* Ba3Ge2Si2 (Immm): DFT (PBEsol) density of states within about 0.2 eV of the Fermi energy 0.596 states/eV per atom
* Y2CrAlO6 (P4/mmm, #123): HSE06 hybrid DFT (remark: not the ground state) volume 10.4 Å³/atom
* MgZn5S4Se2 (P3m1, #156), at 4 GPa: DFT (PBEsol) volume 19.7 Å³/atom
* CuNbO3 (C2/m, #12): SevenNet-l3i5 (machine-learned potential) bulk elastic modulus 58 GPa
* Mg4Ta2Ni3Pd3 (P4/mmm, #123): PBEsol+DMFT calculated Eg 0.00 eV
* In2GeS (Cm): PET-OMat-S (machine-learned potential) volume 29.5 Å³/atom
* PbSi5CGe5 (P3m1, #156): DFT (PBEsol) density of states within about 0.4 eV of the Fermi energy 0.205 states/eV per atom
* ZnNi5 (P-62m, #189): PET-OMat-S (machine-learned potential) volume 11.2 Å³/atom
* Cu4Hg2SiGeS4Se4 (P1, #1), at 2 GPa: HSE06 hybrid DFT calculated Eg 1.16 eV
* PdPtNi4B2 (Amm2, #38), biaxially strained by -0.8% in the (001) plane: HSE06 hybrid DFT (remark: doubtful: it relaxed to a cell whose proportions differ from the given one's by over 8%) volume 10.3 Å³/atom
* CoSnNi6 (P4/mmm, #123): DFT (PBEsol) reflectance at 589 nm 67.06 %, refractive index at 589 nm 2.249, imaginary part of the refractive index at 589 nm 4.094, refractive index at 193 nm 1.310, imaginary part of the refractive index at 193 nm 2.056
* GaAl3PSb3 (R3m, #160): DFT (PBEsol) density of states within about 0.2 eV of the Fermi energy 0.044 states/eV per atom